Simulation summary

HSE06 ΔSCF on r2SCAN geometries gives a substitutional In impurity at the Zn site paired with a Se vacancy in zinc blende ZnSe (charge -1, atom: Se with 3 Zn at 2.44 to 2.45 Å and 1 In at 2.79 Å, 2.5 Å from the defect) (remark: such values missed their lab check, which had only other elements) a core-level Se 3d binding-energy shift (relative to the perfect crystal) of -0.57 eV. r2SCAN ΔSCF predicts that a substitutional Mg impurity at the In site paired with a substitutional Se impurity at the P site in zinc blende InP in F$\bar{4}$3m (charge 0, atom: Se with 1 Mg at 2.63 Å and 3 In at 2.70 Å, part of the defect) (remark: such values missed their lab check, which had only other elements; one k-point can split like atoms by about 0.3 eV) has a core-level Se 3d binding-energy shift (relative to Se on P's site at charge +1) of -0.34 eV, an initial-state part of the Se 3d shift (relative to Se on P's site at charge +1) of -0.45 eV and a final-state (screening) part of the Se 3d shift (relative to Se on P's site at charge +1) of 0.11 eV.